formula, symmetry, case, method, remark, work function [eV]
(110)-oriented La2NiSn4 surface, Amm2, 8.0 Å slab, r2SCAN+rVV10, -, 3.6
(010)-oriented C4GeSi3Sn2 surface, Imm2, 6.9 Å slab, DFT-LDA, -, 5.0
(110)-oriented Pt5Ru3 surface, P4/mmm, 7.7 Å slab, HSE06 hybrid DFT, -, 5.5
(100)-oriented H2PdRb2 surface, I4/mmm, 10.6 Å slab, optPBE-vdW, doubtful, 2.7
(100)-oriented GePt2SrZn surface, I-4m2, 10.8 Å slab, BEEF-vdW, -, 4.0
(010)-oriented Al6Cu2NiPt surface, Cm, 4.1 Å slab, DFT (PBEsol), -, 4.7
IrNiSn4, P4/mmm, "(101) surface, 3.6 Å film", r2SCAN+rVV10, -, 4.2
(0001)-oriented AsFe3 surface, P6_3/mmc, 10.5 Å slab, r2SCAN+rVV10, -, 4.5
(100)-oriented InTeZr surface, I4/mmm, 8.0 Å slab, r2SCAN meta-GGA, -, 4.4
(110)-oriented Ca4Sr3Zn surface, P4/mmm, 13.7 Å slab, HSE06 hybrid DFT, -, 2.7
TaW2Mo8, C2/m, "(110) surface, 8.3 Å film", r2SCAN+SOC, -, 4.1
Mg2SiZn, -, "(010)-oriented slab, approximately 8 Å thick, indexed in the unit cell of the ordered structure", OFR2, -, 4.0